Simulation summary

α-cristobalite SiO2(101) with 4.9 single silanols per nm², C atom (in C4H10AlO4; bonded to 3 H and C; one of 2 alike) of the adsorbed product of the step O-AlMe(OiPr)* + O3 → O-Al(OiPr)(OOOMe)* (earlier: AlMe2(OiPr) monomer binds at O-H and loses Me as CH4), coverage 0.61 per nm² by HSE06 ΔSCF on r2SCAN+rVV10 geometries (remark: not checked against measurements; the product may have lower forms) → core-level C 1s binding-energy shift (relative to C bonded to 3 H and C in gaseous AlMe2(OiPr)) -0.25 eV
InGaZnO4 [P2/m], Mn on Ga's site, Ga and Zn ordered in rows, charge +2, spin 1, about Cs symmetry, nucleus: In with 6 O at 2.15 to 2.34 Å, 3.61 Å from the atom with the most spin by r2SCAN on HSE06 geometries (remark: the isotropic part lacks core polarization) → isotropic ¹¹⁵In hyperfine coupling a 7.28 MHz, axial ¹¹⁵In hyperfine coupling b (A∥ = a + 2b) 1.52 MHz
niobium at the Σ7 (21-30)[0001] symmetric tilt grain boundary in hcp ruthenium, solute coverage of one atom per 0.61 nm² by DFT (PBEsol) (remark: only its sign in r2SCAN was checked against measurements; the host has moments that may be an artifact) → Rice-Wang change in the work of separation per solute atom (negative if embrittling) (solute left where the cleavage finds it) 0.45 eV
OH-terminated amorphous HfO2 (6.7 OH nm⁻²), reaction [C4H10N]* + HfCl4 → Cl* + [C4H10N]HfCl3 at a full inhibitor layer of butylamine (bound by BuNH2 + OH* → C4H10N* + H2O; 4.2 per nm²), 10 Pa gas pressure, 1.19 nm² cell by transition-state theory on HSE06-D3(BJ)//r2SCAN+rVV10 (remark: not checked against measurements; one patch of a glass that a learned potential made; with estimated vibrations) → log10 of the rate constant of the reaction from the adsorbed state in s⁻¹ (250 °C) 4.8